Calculated properties

According to rVV10, a (110)-oriented surface of Sc-Ag-Zn-Al compound ScAgZnAl (F-43m) (9.1 Å thin film) has a work function of 4.36 eV. At the r2SCAN level, the Ba-Pd-Ag-Bi compound Ba2PdAg3Bi4 (P-4m2) shows a formation energy of -0.50 eV/atom. At the HISS level, the (110) surface of MgY2Te4 (C2/m) (12.2 Å film) shows an ionization energy of 5.95 eV. At the r2SCAN+D3(BJ)-ATM level, a (11-20)-oriented surface of potassium lutetium oxide KLuO2 (R-3m) (5.0 Å thin film) shows an electron affinity of 1.48 eV.